Simulation summary

When InGaSeTe (space group P-6m2) is calculated with PET-MAD-S 1.6+D3(BJ) (machine-learned potential), the wavenumber of the lowest-lying optical phonon at the Brillouin zone centre (negative if imaginary) is 17.97 cm-1.
We ran DFT (PBEsol) on monoclinic NaOH (+3% uniaxial strain along [010], other dimensions held) and found that its wavenumber of the lowest-lying optical phonon at the Brillouin zone centre (negative if imaginary) is -331.7 cm-1.
When spinel ZnIn2O4 is calculated with SevenNet-l3i5 (machine-learned potential), the wavenumber of the lowest-lying optical phonon at the Brillouin zone centre (negative if imaginary) is 74.36 cm-1.
When Fe2P-type BaI2 is calculated with PBE+D3(BJ), the wavenumber of the lowest-lying optical phonon at the Brillouin zone centre (negative if imaginary) is 34.12 cm-1, the orientationally averaged electronic relative permittivity ε_r,∞ is 4.530, the direction-averaged n(0) is 2.128 and the n_e − n_o is -0.036.
We ran PET-MAD-S 1.6 (machine-learned potential) on breithauptite (NiSb) (space group P63/mmc) and found that its wavenumber of the lowest-lying optical phonon at the Brillouin zone centre (negative if imaginary) is 128.0 cm-1.
When NbWC (space group P4/nmm) is calculated with MACE-MPA-0 (machine-learned potential), the wavenumber of the lowest-lying optical phonon at the Brillouin zone centre (negative if imaginary) is 116.8 cm-1.
When CdI2-type SnSe2 (+1% biaxial strain in the (0001) plane) is calculated with DFT-LDA, the wavenumber of the lowest-lying optical phonon at the Brillouin zone centre (negative if imaginary) is 131.4 cm-1.
We ran PBE+D3(BJ) on InTaS2Se2 (space group Pm) and found that its wavenumber of the lowest-lying optical phonon at the Brillouin zone centre (negative if imaginary) is -111.8 cm-1.